{"formula": "α-cristobalite SiO2(101) with 4.9 Si-H per nm²", "case": "recoil ejection of O from the surface, outward normal impulse on the oxygen atom, bound to the surface via 2 silicon neighbors and recessed 1.34 Å from the highest atom, 1.63 nm² simulation cell at 0 K", "xc": "HSE06 on r2SCAN geometries", "remark": "not checked against measurements", "frozen-atom removal energy (to take neutral O far away with every atom frozen) [eV]": 9.29}
{"formula": "initially bare Si(100), with buckled dimers (p(2×2)), then modified (added H: 5.1 per nm²)", "case": "recoil ejection of SiH from the surface, kick along the outward normal to the group SiH as a whole, which has 3 Si-Si bonds to the surface and whose Si lies 1.39 Å below the highest atom, 1.18 nm² cell at 0 K", "xc": "RPBE on r2SCAN geometries", "remark": "the same calculation in r2SCAN missed its lab check on differences between elements' cohesive energies", "frozen-atom removal energy (to take neutral SiH far away with every atom frozen) [eV]": 6.28}